Simulation summary

Task: estimate the mTASK result for Al5PAsSb3 (R3m).
Answer: electron effective mass 0.35 m_e

Task: estimate the Hartree-Fock result for Y6CoI10 (P-1).
Answer: theoretical gap between filled and empty levels 5.838 eV

Task: estimate the rVV10 result for a sheet of InS (R-3m) (4 layers).
Answer: ionization potential 6.01 eV

Q: What does r2SCAN+SOC give for copper substituting for palladium in cubic PdAgZn$_2$ (#225) (1 in 8)?
A: The density of states within about 0.4 eV of the Fermi level is 0.280 states/eV per atom.

Task: estimate the r2SCAN+rVV10 result for neutral interstitial platinum in trigonal SnPt$_4$Se$_{10}$ (#164) (45-atom cell) (remark: doubtful: the cells may differ in a second way, such as a distortion that only some of them made, so their differences needn't come from the stated change).
Answer: density of states within about 0.4 eV of the Fermi level 0.224 states/eV per atom

Task: estimate the DFT (LDA) result for Sb substituting for Si in MgCu2SiSe3Te (Cm) (1 in 4).
Answer: theoretical widest gap near the Fermi level 0.476 eV and theoretical gap between filled and empty levels 0.000 eV

Task: estimate the DFT-HSE06 result for a (100)-oriented monoclinic Sc$_5$Fe surface (#12) (20.4 Å film).
Answer: work function 3.06 eV

Q: What does rVV10 give for neutral interstitial lithium in trigonal Ta$_2$Pt$_2$Se$_5$Te$_3$ (#156) (36-atom cell, from the pure elements)?
A: The formation energy is -1.11 eV.